Computed values

Calculations on full-Heusler Co2MnSi with BEEF-vdW yield a DOS within ~0.4 eV of E_F of 0.345 states/eV per atom, a spin polarization P close to the Fermi level of 83.47 % and a largest local magnetic moment (spin contribution) of 3.014 Bohr magnetons. In experiments on it, the ordered moment is 3.6 μB (L21, for Mn).
Calculations on Ba4AsSe2 (space group P21/m) with GGA-PBEsol yield a DOS within ~0.4 eV of E_F of 0.554 states/eV per atom.
With HSE06 hybrid DFT, we obtain for a neutral P-on-Fe antisite in Ta4FeP (space group P4/mcc) (24-atom cell) a DOS within ~0.4 eV of E_F of 0.453 states/eV per atom.
With DFT-LDA, we obtain for the Al_{i}^0 defect in Al5Ag3 (space group No. 10) (32-atom host supercell) a DOS within ~0.4 eV of E_F of 0.292 states/eV per atom.
With r2SCAN meta-GGA, we obtain for the S_{Se} defect (site 1 of 3) in Sc6SbSe5 (space group No. 12) (site fraction 1/20) a DOS within ~0.4 eV of E_F of 0.534 states/eV per atom.
With HSE12s, we obtain for the B_{i}^0 defect in Mn (space group No. 63) (24-atom host supercell) a DOS within ~0.4 eV of E_F of 0.683 states/eV per atom.
With GGA-PBEsol, we obtain for Hf6ScN8 (space group No. 225) (remark: doubtful) a DOS within ~0.4 eV of E_F of 0.171 states/eV per atom.
Calculations on a sheet of Ta2MoS5Se with GGA-PBEsol yield a DOS within ~0.4 eV of E_F of 0.571 states/eV per atom.
With HSE06 hybrid DFT, we obtain for the Cd_{In} defect (6-fold site) in In3Pd2 (space group No. 164) (site fraction 1/18) a DOS within ~0.4 eV of E_F of 0.241 states/eV per atom.
Calculations on the As_{N} defect (3-fold site) in hexagonal W2N3 (site fraction 1/24) with SG4 yield a DOS within ~0.4 eV of E_F of 0.338 states/eV per atom.
Calculations on the Au_{Ru} defect in Ru2SrGeAs (space group No. 107) (site fraction 1/10) with r2SCAN+rVV10 yield a DOS within ~0.4 eV of E_F of 0.367 states/eV per atom.
Calculations on the Mg_{Ag}^0 defect (8-fold site) in Ag3Sc3Mg2 (space group No. 2) (32-atom host supercell) with GGA-PBEsol (remark: doubtful: it relaxed to a cell whose proportions differ from the given one's by over 8%) yield a DOS within ~0.4 eV of E_F of 0.892 states/eV per atom.